First-principles data

When acetic acid adsorbed on fluorinated MgO(111), with 13.1 bridging F per nm² (molecular adsorption, coverage 1.09 nm⁻²) is calculated with r²SCAN+rVV10, the shortest adsorbate-surface C(ads)···F(surf) contact (non-bonded) is 2.77 Å, the largest Δr(C–H) upon adsorption is -0.005 Å, the largest Δr(C–O) upon adsorption is 0.002 Å and the largest Δr(O–H) upon adsorption is 0.001 Å.